Simulation summary

Task: estimate the PBEsol ΔSCF on HSE06 geometries result for a Si atom (bonded to 5 O at 1.66 to 1.81 Å; 1.8 Å from the defect's centre; 3.9 Å into the amorphous SiO2 from the interface) at an O dangling bond (backed by one Si) (charge -1; 3.1 Å into the amorphous SiO2 from the interface) in a stack of SiO2 on (001) silicon (model 4) (remark: atoms' shifts narrowly missed their lab check; one small model of the interface; the frozen core made Si's shifts 12% too large in test molecules).
Answer: core-level Si 2p binding-energy shift (relative to the same atom without the defect) -0.99 eV, initial-state part of the Si 2p shift (relative to the same atom without the defect) -0.85 eV and final-state (screening) part of the Si 2p shift (relative to the same atom without the defect) -0.14 eV